At the PBEsol (partly with r²SCAN force constants) + T-matrix level, Br substituting for C in 3C-silicon carbide (in the q = +3 charge state) (remark: not checked against measurements; the defect's scattering is probably a little low; a weak resonance can come from the cell's size; from a small supercell, whose images affect the defect strongly) shows a resonant frequency of phonon–defect scattering of 4.6 THz.